Simulation summary

transition-state theory on HSE06-D3(BJ)//r2SCAN+rVV10 run on a-SiO₂ (4.1 OH/nm²), MoCl5 adsorbed on a full inhibitor layer of butyl(dimethylamino)dimethylsilane (bound by SiMe2(nBu)(NMe2) + H* → SiC6H15* + C2H7N; 2.1 per nm²), slab cell with a surface area of 1.45 nm² (remark: not checked against measurements; one patch of a glass that a learned potential made; the slab has a lower form; with estimated vibrations) finished: Arrhenius activation energy E_a,des for desorption of the intact molecule, T = 400 °C = 0.68 eV, log10 of the molecular desorption rate constant in s⁻¹ at 250 °C = 10.0, log10 of the molecular desorption rate constant in s⁻¹ at 400 °C = 11.5, log10 of the molecular desorption rate constant in s⁻¹ at 550 °C = 12.4